{"compound": "bcc V", "system": "(211)-oriented surface, outermost layer V, subsurface V", "measured": "V (bcc, Im-3m): mean surface energy 2.5 J/m²", "method": "r2SCAN meta-GGA", "surface energy [J/m²]": 2.97}
{"compound": "monoclinic Pt3Si", "system": "(110)-oriented surface, outermost layer Pt2Si, subsurface Pt", "method": "r2SCAN meta-GGA", "surface energy [J/m²]": 1.60}